DFT results

With transition-state theory on r2SCAN+rVV10, we obtain for the reaction triazole → C2H2N3* + H* (by N-H scission; triazole = 1,2,4-triazole) on a-Al₂O₃ with a surface OH coverage of 7.2 per nm² (1.11 nm² cell, gas at 10 Pa) (remark: this method missed its lab check on sticking probabilities; includes a surface proton's move; one patch of a glass that a learned potential made; other bonds change too; the product can fall back, so it assumes a further step that takes 1 s; the slab has a lower form; with estimated vibrations) a log10 of the net turnover frequency in s⁻¹ at 150 °C, neglecting competing reactions of -7.3, a log10 of the net turnover frequency in s⁻¹ at 250 °C, neglecting competing reactions of -6.2, a log10 of the net turnover frequency in s⁻¹ at 350 °C, neglecting competing reactions of -6.9 and a log10 of the net turnover frequency in s⁻¹ at 450 °C, neglecting competing reactions of -8.0.
With transition-state theory on rev-vdW-DF2//r2SCAN+rVV10, we obtain for the reaction phenol → C6H5O* + H* (by C-H scission) on clean W(110) (1.13 nm² cell, gas at 10 Pa) (remark: this method missed its lab check on sticking probabilities; assumes that the H is carried off; with estimated vibrations) a log10 of the net turnover frequency in s⁻¹ at 150 °C, neglecting competing reactions of 4.0, a log10 of the net turnover frequency in s⁻¹ at 250 °C, neglecting competing reactions of 4.4, a log10 of the net turnover frequency in s⁻¹ at 350 °C, neglecting competing reactions of 4.3 and a log10 of the net turnover frequency in s⁻¹ at 450 °C, neglecting competing reactions of 4.3.
Calculations on the reaction O-H* + MoCl5 → O-MoCl4* + HCl at a full inhibitor layer of (dimethylamino)trimethylsilane (bound by SiMe3(NMe2) + H* → SiC3H9* + C2H7N; 2.0 per nm²), less one molecule per cell, on (0001) surface of β-Si₃N₄ with 6.0 OH and 6.0 NH groups per square nanometre (1.50 nm² cell, gas at 10 Pa) with transition-state theory on optB88-vdW//r2SCAN+rVV10 (remark: not checked against measurements; from a constrained structure, not a true saddle; the slab has a lower form; with estimated vibrations) yield a log10 of the net turnover frequency in s⁻¹ at 250 °C, neglecting competing reactions of 2.8, a log10 of the net turnover frequency in s⁻¹ at 400 °C, neglecting competing reactions of 2.6 and a log10 of the net turnover frequency in s⁻¹ at 550 °C, neglecting competing reactions of 2.1.
Calculations on the reaction Si-H* + MoCl5 → Si-Cl* + MoHCl4 on H-passivated Si(100)-2×1 with each dimer atom bonded to one H (1.18 nm² cell, gas at 10 Pa) with transition-state theory on optB88-vdW//r2SCAN+rVV10 (remark: r2SCAN+rVV10 missed its lab check on sticking probabilities) yield a log10 of the net turnover frequency in s⁻¹ at 150 °C, neglecting competing reactions of 0.9, a log10 of the net turnover frequency in s⁻¹ at 250 °C, neglecting competing reactions of 0.6, a log10 of the net turnover frequency in s⁻¹ at 350 °C, neglecting competing reactions of 0.5 and a log10 of the net turnover frequency in s⁻¹ at 450 °C, neglecting competing reactions of 0.3.
Calculations on the reaction O-H* + MoOCl4 → O-MoOCl3* + HCl on a-TiO₂ with a surface OH coverage of 4.1 per nm² (1.46 nm² cell, gas at 10 Pa) with transition-state theory on ωB97M-V//r2SCAN+rVV10 (remark: r2SCAN+rVV10 missed its lab check on sticking probabilities; a lower path may exist; one patch of a glass that a learned potential made; with estimated vibrations) yield a log10 of the net turnover frequency in s⁻¹ at 150 °C, neglecting competing reactions of 4.1, a log10 of the net turnover frequency in s⁻¹ at 250 °C, neglecting competing reactions of 3.7, a log10 of the net turnover frequency in s⁻¹ at 350 °C, neglecting competing reactions of 3.1 and a log10 of the net turnover frequency in s⁻¹ at 450 °C, neglecting competing reactions of 2.5.
Calculations on the reaction O-H* + Ta(NtBu)(NMe2)3 → O-Ta(NHtBu)(NMe2)3* (Ta(NtBu)(NMe2)3 = (tert-butylimido)tris(dimethylamido)tantalum) on a-SiO₂ with a surface OH coverage of 4.1 per nm² (1.45 nm² cell, gas at 10 Pa) with transition-state theory on optB88-vdW//r2SCAN+rVV10 (remark: r2SCAN+rVV10 missed its lab check on sticking probabilities; no saddle was found; one patch of a glass that a learned potential made; the product can fall back, so it assumes a further step that takes 1 s; the reference surface relaxed to a lower form; the slab has a lower form) yield a log10 of the net turnover frequency in s⁻¹ at 150 °C, neglecting competing reactions of 4.1, a log10 of the net turnover frequency in s⁻¹ at 250 °C, neglecting competing reactions of 4.1, a log10 of the net turnover frequency in s⁻¹ at 350 °C, neglecting competing reactions of 3.6 and a log10 of the net turnover frequency in s⁻¹ at 450 °C, neglecting competing reactions of 0.9.
Calculations on the reaction C3H7Cl2OSi* + H2O → C3H8Cl2OSi + OH* at a full inhibitor layer of trichloro(propyl)silane (bound by Si(nPr)Cl3 + H* → SiC3H7Cl2* + HCl; 2.5 per nm²) on amorphous HfO2 with 6.7 OH per nm² (1.19 nm² cell, gas at 10 Pa) with transition-state theory on r2SCAN+rVV10 (remark: this method missed its lab check on layers' densities and losses; one patch of a glass that a learned potential made; the loss may only thin the layer) yield a log10 of the net turnover frequency in s⁻¹ at 150 °C, neglecting competing reactions of -3.6, a log10 of the net turnover frequency in s⁻¹ at 250 °C, neglecting competing reactions of -2.1, a log10 of the net turnover frequency in s⁻¹ at 350 °C, neglecting competing reactions of -1.6 and a log10 of the net turnover frequency in s⁻¹ at 450 °C, neglecting competing reactions of -1.3.
With transition-state theory on optB88-vdW//r2SCAN+rVV10, we obtain for the reaction Mo(cht)(CO)3 → Mo(cht)(CO)2* + CO* (Mo(cht)(CO)3 = tricarbonyl(cycloheptatriene)molybdenum) at a full inhibitor layer of aniline (bound by aniline → C6H6N* + ½ H2; 2.6 per nm²), less one molecule per cell, on clean Mo(110) (1.54 nm² cell, gas at 10 Pa) (remark: not checked against measurements; a spectator ligand has slipped on or left its metal; an unconfirmed saddle; the product can fall back, so it assumes a further step that takes 1 s; with estimated vibrations) a log10 of the net turnover frequency in s⁻¹ at 150 °C, neglecting competing reactions of -13.6, a log10 of the net turnover frequency in s⁻¹ at 250 °C, neglecting competing reactions of -10.9 and a log10 of the net turnover frequency in s⁻¹ at 350 °C, neglecting competing reactions of -9.1.
Calculations on the reaction HfCp(NMe2)3 → C11H22HfN3* + H* (by C-H scission; HfCp(NMe2)3 = (cyclopentadienyl)tris(dimethylamido)hafnium) at a full inhibitor layer of butyl(dimethylamino)dimethylsilane (bound by SiMe2(nBu)(NMe2) → SiC8H20N* + ½ H2; 1.3 per nm²) on clean Cu(111) (1.48 nm² cell, gas at 10 Pa) with transition-state theory on optB88-vdW//r2SCAN+rVV10 (remark: not checked against measurements; a product has no bond to the surface, and might desorb; assumes that the H is carried off; with estimated vibrations) yield a log10 of the net turnover frequency in s⁻¹ at 150 °C, neglecting competing reactions of -4.0, a log10 of the net turnover frequency in s⁻¹ at 250 °C, neglecting competing reactions of -3.8 and a log10 of the net turnover frequency in s⁻¹ at 350 °C, neglecting competing reactions of -3.6.
With transition-state theory on r2SCAN+rVV10, we obtain for the reaction MoO2Cl2 → MoO2Cl* + Cl* at a full inhibitor layer of bis(dimethylamino)dimethylsilane (bound by SiMe2(NMe2)2 → SiC4H12N* + C2H6N*; 1.1 per nm²) on bare TiN(100) (1.78 nm² cell, gas at 10 Pa) (remark: not checked against measurements; from a constrained structure, not a true saddle; the product can fall back, so it assumes a further step that takes 1 s; with estimated vibrations) a log10 of the net turnover frequency in s⁻¹ at 250 °C, neglecting competing reactions of 1.0, a log10 of the net turnover frequency in s⁻¹ at 400 °C, neglecting competing reactions of 1.0 and a log10 of the net turnover frequency in s⁻¹ at 550 °C, neglecting competing reactions of 1.0.
Calculations on the reaction N-H* + Hf(MeCp)2Me2 → N-Hf(MeCp)Me2* + MeCpH (Hf(MeCp)2Me2 = dimethylbis(methylcyclopentadienyl)hafnium) on AlN(0001) with 3/4 ML NH₂ and 1/4 ML NH₃ on the top-layer Al atoms (1.00 nm² cell, gas at 10 Pa) with transition-state theory on HSE06-D3(BJ)//r2SCAN+rVV10 (remark: r2SCAN+rVV10 missed its lab check on sticking probabilities; a higher saddle may lie on the way; a lower path may exist; crowded by its periodic images; the polar slab has an unscreened field; with estimated vibrations) yield a log10 of the net turnover frequency in s⁻¹ at 150 °C, neglecting competing reactions of -23.4, a log10 of the net turnover frequency in s⁻¹ at 250 °C, neglecting competing reactions of -19.3, a log10 of the net turnover frequency in s⁻¹ at 350 °C, neglecting competing reactions of -16.6 and a log10 of the net turnover frequency in s⁻¹ at 450 °C, neglecting competing reactions of -14.5.
With transition-state theory on r2SCAN+rVV10, we obtain for the reaction [C5H6O2]H* + HfCl4 → [C5H6O2]HfCl3* + HCl at a full inhibitor layer of acetylacetone (enol) (bound by Hacac → C5H7O2* + ½ H2; 2.5 per nm²) on clean Ru(0001) (1.57 nm² cell, gas at 10 Pa) (remark: not checked against measurements; with estimated vibrations) a log10 of the net turnover frequency in s⁻¹ at 150 °C, neglecting competing reactions of -4.1, a log10 of the net turnover frequency in s⁻¹ at 250 °C, neglecting competing reactions of -2.2 and a log10 of the net turnover frequency in s⁻¹ at 350 °C, neglecting competing reactions of -1.9.